- antiferrodistortive SrTiO3, Hf-for-Ti substitution (Hf_Ti), charge 0, atom: Sr with 12 O at 2.63 to 2.95 Å, 3.4 Å from the defect: PBEsol ΔSCF on r²SCAN geometries (remark: such values missed their lab check, which had only other elements) core-level Sr 3d binding-energy shift (relative to the perfect crystal) 0.04 eV